When Ge2Sc2Te5 in P-3m1 is calculated with DFT-PBE (remark: doubtful: it includes the strain energy of another functional's geometry), the energy of formation is -0.68 eV/atom.